The (11-20) surface of RhAl3S6 in R-3 (9.0 Å film) was studied in HSE06, where its average nearest-neighbor distance equals 2.301 Å, its z_max − z_min of the slab's atomic positions equals 8.658 Å and its shortest interatomic contact equals 2.224 Å.